According to DD-RSH-CAM, a molybdenum atom occupying a tantalum lattice site in anosovite-type Ta3N5 (8f Wyckoff site, 6 N neighbours, mean distance 2.09 Å) has a nearest-neighbour Mo–N distance, charge state +1 of 1.78 Å, a displacement of Mo from the lattice site in charge state +1 of 0.13 Å, a nearest-neighbour Mo–N distance, charge state 0 of 1.78 Å, a displacement of Mo from the lattice site in charge state 0 of 0.11 Å, a nearest-neighbour Mo–N distance, charge state -1 of 1.99 Å and a displacement of Mo from the lattice site in charge state -1 of 0.07 Å.
At the r²SCAN+rVV10 level, a molybdenum atom occupying a boron lattice site in h-BN (remark: this charge state isn't settled) shows a nearest-neighbour Mo–N distance, charge state 0 of 1.97 Å and a displacement of Mo from the lattice site in charge state 0 of 1.25 Å.
According to HSE06 hybrid DFT, a molybdenum atom occupying a gallium lattice site in ordered Ga0.125Al0.875N (Cm) (alloy with ordered site occupancies) has a nearest-neighbour Mo–N distance, charge state 0 of 2.04 Å, a displacement of Mo from the lattice site in charge state 0 of 0.13 Å, a nearest-neighbour Mo–N distance, charge state -1 of 2.08 Å, a displacement of Mo from the lattice site in charge state -1 of 0.12 Å, a nearest-neighbour Mo–N distance, charge state -2 of 2.16 Å and a displacement of Mo from the lattice site in charge state -2 of 0.19 Å.